Simulation summary

compound & space group & case & functional & result \\
\hline
YAgSSe & P21 & at 4 GPa & HSE06 & lattice parameter a 4.082 Å; b-axis length 6.550 Å; lattice constant c 6.547 Å; ρ 5.841 g/cc; average nearest-neighbor distance 2.635 Å; min. Y–1NN distance 2.696 Å \\
Hg$_3$Zn$_4$Se$_3$Te$_4$ & #160 & -1% isotropic strain within the (0001) plane & r2SCAN & lattice parameter a 4.275 Å; lattice constant c 75.66 Å; ρ 6.702 g/cc; average nearest-neighbor distance 2.608 Å; min. Se–1NN distance 2.458 Å; distance from selenium to the furthest atom in its first coordination sphere 2.642 Å \\
Y2Cu4As5 & I4/mmm & +0.8% uniaxial strain along [110] & r2SCAN & lattice parameter a 3.944 Å; lattice constant c 25.19 Å; ρ 6.836 g/cc; average nearest-neighbor distance 2.602 Å; min. As–1NN distance 2.434 Å; distance from arsenic to the furthest atom in its first coordination sphere 3.033 Å \\
NbTiGe$_2$Si$_2$ & #5 & uniaxial strain ε = -2.4% along [010] & r2SCAN & lattice parameter a 4.909 Å; b-axis length 8.309 Å; lattice constant c 5.009 Å; ρ 6.375 g/cc; average nearest-neighbor distance 2.586 Å; min. Ti–1NN distance 2.608 Å \\
NiAu$_5$As & #123 & - & r2SCAN & lattice parameter a 4.044 Å; lattice constant c 7.588 Å; ρ 14.97 g/cc; average nearest-neighbor distance 2.758 Å \\
Bi$_2$SnHf$_6$ & #189 & uniaxial strain ε = -1.5% along [0001] & r2SCAN & lattice parameter a 7.686 Å; lattice constant c 3.984 Å; ρ 13.10 g/cc; average nearest-neighbor distance 2.905 Å; min. Bi–1NN distance 2.926 Å; distance from bismuth to the furthest atom in its first coordination sphere 3.083 Å \\
NiCo$_5$Fe$_2$ & #139 & - & PBEsol & lattice parameter a 4.929 Å; lattice constant c 6.963 Å; ρ 9.129 g/cc; average nearest-neighbor distance 2.463 Å \\
Pd$_7$Hf & #225 & pressure: 3 GPa & r2SCAN & lattice parameter a 7.858 Å; ρ 12.64 g/cc; average nearest-neighbor distance 2.778 Å \\